DFT results

compound & symmetry & case & theory & remark & result \\
\hline
β-silicon nitride & - & Pt interstitial, charge -1, spin 1/2, about C3h symmetry, nucleus: Pt with 9 N at 2.55 to 2.93 Å and 3 Si at 2.58 Å, part of the defect and with the most spin & PBEsol on HSE06 geometries & transition-metal guests' couplings missed their lab check; this charge is never the stable one; much of the isotropic part may be the PAW potential's error; the orbital term is left out, and may be large & A$_{iso}$(¹⁹⁵Pt) 24732 MHz \\
diamond cubic silicon & Fd-3m & pair made of substitutional Pt and a C interstitial, charge +1, spin 1/2, about Cs symmetry, nucleus: Pt with 5 Si at 2.40 to 2.68 Å, part of the defect, 3.6 Å from the atom with the most spin & HSE06 & transition-metal guests' couplings missed their lab check & A$_{iso}$(¹⁹⁵Pt) -7.74 MHz; b(¹⁹⁵Pt) (A$_∥$ = a$_{iso}$ + 2b) 15.3 MHz \\